Simulation summary

Within PET-OMat-S (machine-learned potential), Mg₈LaPr₃ in P-4m2, No. 115 is found to have a formation energy from the elements of -0.11 eV/atom.
A neutral Ge-on-C antisite in Si2CGe in Pmn21 (32-atom cell, from the pure elements) was studied in DFT (PBE), where its formation enthalpy equals 0.59 eV.
the TiAl₄(001) surface in Immm, No. 71 (thickness t = 14.0 Å) was studied in WC, where its computed band-gap energy equals 0.00 eV.
Within r2SCAN meta-GGA, Cd₃ZnS₄ in P-43m, No. 215 is found to have a computed largest eigenvalue gap in the neighborhood of the Fermi level of 1.739 eV and a computed energy gap between occupied and unoccupied states of 1.739 eV.
Within DFT (PBEsol), a neutral O interstitial in rock-salt ZrN in Fm-3m (32-atom cell) is found to have a density of states within about 0.4 eV of the Fermi energy of 0.329 states/eV per atom.
Within DFT (PBEsol), YSc₂N₃ in I4/mmm, No. 139 is found to have a cell length a of 3.271 Å, a unit cell dimension c of 13.78 Å, a theoretical density of 4.973 g/cm³, a mean distance to the closest neighbouring atom of 2.210 Å and a min. internuclear distance of 2.159 Å.
the B2 muriate of potash(110) surface in Pm-3m, No. 221 (thickness t = 13.6 Å) was studied in DFT (PBE), where its surface energy γ equals 0.18 J/m². When KCl (Fm-3m) is measured, the surface energy is 0.11 J/m² (298 K).
Within DFT (PBE), the HfIrSi₂(110) surface in Pmn2₁, No. 31 (thickness t = 9.9 Å) is found to have a computed band-gap energy of 0.00 eV.
Within PBE+U, CrMoO₆ in Pm, No. 6 (remark: doubtful) is found to have an electron effective mass m* of 3.45 m₀.
Within DFT (PBEsol), the KTiS₂(11-20) surface in R-3m, No. 166 (thickness t = 3.7 Å) is found to have a maximum local spin moment of 0.837 μ_B.
Within DFT (PBE), the MgCdZnO₃(11-20) surface in P3m1, No. 156 (thickness t = 10.1 Å) is found to have a valence band maximum below the vacuum level of 5.47 eV.
the silicon(IV) oxide(100) surface in I4₁/amd, No. 141 (thickness t = 5.3 Å) was studied in PBE+D3, where its E_vac − E_CBM equals 2.81 eV. Measurements on SiO2 (phase not stated) find an electron affinity of 0.9 eV.
the InGa₂PAs₂(100) surface in Imm2, No. 44 (thickness t = 4.1 Å) was studied in HSE06@PBE, where its valence band maximum below the vacuum level equals 5.71 eV.
Within PET-OMAD-S (machine-learned potential), a neutral Zr vacancy in Zr3TiN4 in Pm-3m (32-atom cell, from the pure elements) is found to have a formation enthalpy of 3.93 eV.
the Pb₃S₂Se(11-20) surface in P-3m1, No. 164 (thickness t = 6.4 Å) was studied in DFT (PBEsol) (remark: doubtful: it includes the strain energy of another functional's geometry), where its surface energy γ equals 0.65 J/m².
Within DFT (PBE), the (10-10) surface of NiMn in R-3m (6.3 Å film) (remark: doubtful) is found to have a density of states within about 0.2 eV of the Fermi energy of 1.738 states/eV per atom.